diamond cubic Si, substitutional Pt impurity (PtSi), charge -1, spin 1/2, about C1 symmetry, nucleus: Pt with 4 Si at 2.31 to 2.34 Å, part of the defect and with the most spin / HSE (remark: transition-metal guests' couplings missed their lab check; not the lowest state that a search found; the ground state is unsure; the orbital term is left out, and may be large) / axial ¹⁹⁵Pt hyperfine coupling b (A∥ = a + 2b) 275 MHz